We ran r²SCANh on TmPb2SbO6 in C2/c and found that its V/N is 14.0 Å³/atom. We ran r2SCAN on Au5Pd3 in P-4m2 and found that its volumetric mass density is 16.42 g/cc, its energy relative to the most stable decomposition products is 3 meV atom⁻¹, its energy of cohesion is 3.78 eV atom⁻¹ and its density of states at the Fermi energy is 0.31 per eV per atom. When AlInZnTe4 in I-4 is calculated with r2SCAN, the shear modulus μ is 19 GPa and the Young's modulus E is 46 GPa. When Hf2FeSi2 in C2/m is calculated with r²SCAN+rVV10, the net magnetic moment μ is 0.00 Bohr magnetons per atom. We ran r2SCAN on a dilute Mn solute in Ga2Ti5N3 in R-3m and found that its enthalpy of solution of Mn is 0.35 eV, its E_sol(Mn) at the solubility limit is 0.35 eV and its ΔV_rel(Mn) is 0.7 Å³. We ran r2SCAN on Cl in dilute solid solution in Ta3C in R-3m and found that its heat of solution of chlorine on the carbon sublattice is 1.98 eV, its enthalpy of solution of Cl substituting for C at the solubility limit is 4.14 eV and its change in supercell volume on replacing one carbon atom with chlorine is 8.9 Å³. We ran r2SCAN on Sc6Co16Si7 in Fm-3m and found that its volumetric mass density is 6.39 g/cc, its energy relative to the most stable decomposition products is -11 meV atom⁻¹, its energy of cohesion is 5.09 eV atom⁻¹ and its density of states at the Fermi energy is 0.67 per eV per atom. We ran r²SCAN+rVV10 on the (100) surface of RuTeSe in P213 and found that its ionisation energy is 5.13 eV. When a (001) slab of HfMg in P4/nmm is calculated with r2SCAN, the r2SCAN-calculated energy of nondissociative adsorption of H2O is -0.59 eV. When Bi2Ba2O5 in P2_1/c is calculated with DD-r²SCANH with spin-orbit coupling, the theoretical VBM–CBM gap is 3.49 eV. We ran r2SCAN on V5Si2B in I4/mcm and found that its shear modulus μ is 133 GPa and its Young's modulus E is 331 GPa. When a (10-12) slab of Ga3Y in P6_3/mmc is calculated with r²SCAN+rVV10, the surface formation energy is 1.34 J/m^2. When CdCa2Sb2 in Pnma is calculated with r²SCAN+rVV10, the bulk elastic modulus is 38 GPa. When a (100) slab of ZnCd2Se3 in Imm2 is calculated with r2SCAN, the ionisation energy is 5.93 eV. When BaTe2S in P-42_1m is calculated with r²SCAN+rVV10, the net magnetic moment μ is 0.00 Bohr magnetons per atom. When a (011) slab of AlHf3N in Cmcm is calculated with r2SCAN, the surface formation energy is 2.16 J/m^2. We ran r2SCAN on interstitial hydrogen in NbZr5C5 in C2/m and found that its interstitial hydrogen binding energy is 0.77 eV, its ΔV_rel(H_i) is -0.3 Å³ and its change in total magnetic moment of the cell on adding one H atom is 0.00 Bohr magnetons. We ran r2SCAN on GaFe6 in R-3m and found that its minimum site-exchange energy of two unlike atoms is 0.05 eV. When the (210) surface of galena (PbS) in Fm-3m is calculated with r²SCAN+rVV10, the surface formation energy is 0.44 J/m^2. When ZrTiIr in Pnma is calculated with r2SCAN, the elongation of the equilibrium morphology is 1.01, the equilibrium crystal shape (ECS) flatness is 1.03, the area fraction of the dominant facet family in the Wulff shape is 31 %, the weighted surface energy of the Wulff shape is 2.092 J/m^2, the ΔEf (5 nm particle) is -0.514 eV atom⁻¹ and the particle sphericity from the Wulff construction is 0.96. We ran scattering in proportion to the density of states in r²SCAN with spin-orbit coupling on ZrBaTe3 in Pnma (temperature: 300, doping: 20) and found that its n-type Seebeck coefficient S (n = 10²⁰ cm⁻³, T = 300 K, scattering rate ∝ DOS) is -63 μV K⁻¹ and its Seebeck coefficient at 300 K and a hole concentration of 10²⁰ cm⁻³ (scattering rate proportional to the DOS) is 103 μV K⁻¹. When Ba4Ta2O9 in P63/m is calculated with G0W0 with the Bethe-Salpeter equation (from r²SCAN), the theoretical G0W0+BSE optical gap is 5.11 eV, the lowest direct exciton energy (G0W0+BSE) is 5.15 eV and the theoretical electron–hole binding energy counted in the optical gap E_opt is 0.98 eV. When AlNb4C2 in P6_3/mmc is calculated with r2SCAN, the volumetric mass density is 6.94 g/cc, the energy relative to the most stable decomposition products is 59 meV atom⁻¹, the energy of cohesion is 6.90 eV atom⁻¹ and the density of states at the Fermi energy is 0.57 per eV per atom. When Ti16Ge2Si14B in P1 (non-spin-polarized) is calculated with r2SCAN, the V/N is 14.6 Å³/atom. We ran r2SCAN on a (001) slab of Ag2P3 in C2/m and found that its surface formation energy is 0.71 J/m^2. We ran r2SCAN on Mg3Al4Mo(HPO4)4(PO4)4·8H2O in P1 and found that its shear modulus μ is 30 GPa and its Young's modulus E is 72 GPa. When interstitial sulfur in wurtzite InP is calculated with the study of a defect (r²SCAN+rVV10, against HSE06's band edges), the defect formation energy E_f (EF at midgap, most favorable chemical potentials) is 2.15 eV and the interstitial E_f at EF = Eg/2 (elemental chemical potential) is 1.33 eV. When Ru7Th4Sb6 in Im-3m is calculated with r²SCAN+rVV10, the shear modulus μ is 85 GPa and the Young's modulus E is 215 GPa. We ran r²SCAN+rVV10 on AlNi2Gd2 in Immm and found that its shear modulus μ is 36 GPa and its Young's modulus E is 96 GPa. When Ta2BS in P6_3/mmc is calculated with r²SCAN+rVV10, the bulk elastic modulus is 207 GPa. When Ag2SrGeSe4 in I222 is calculated with r2SCAN, the E_form is -0.80 eV atom⁻¹. We ran r2SCAN on Al2Ti6C in Fm-3m and found that its theoretical VBM–CBM gap is 0.00 eV.